| compound | space group | case | functional | ⁶⁷Zn electric quadrupole coupling e²qQ/h [MHz] | atomic spin population (Voronoi partitioning) [electrons] |
|---|---|---|---|---|---|
| ZnO (zinc oxide) | - | vacancy-Cu pair (V<sub>Zn</sub>–Cu<sub>Zn</sub>), charge -1, spin 1, about Cs symmetry, nucleus: Zn with 4 O at 1.96 to 2.01 Å, 3.28 Å from the atom with the most spin, mean of 2 alike | r2SCAN on HSE06 geometries | 6.02 | 0.003 |
| InGaZnO<sub>4</sub> (IGZO) | P2/m | Sn-N pair (Sn<sub>Ga</sub>–N<sub>O</sub>), Ga and Zn ordered in rows, charge +1, spin 1/2, on the O site with 2 Ga and 2 Zn at a mean 2.03 Å, about C1 symmetry, nucleus: Zn with 3 O at 1.95 to 1.99 Å and 1 N at 1.98 Å, 1.98 Å from the atom with the most spin | PBEsol on HSE06 geometries | 9.68 | 0.015 |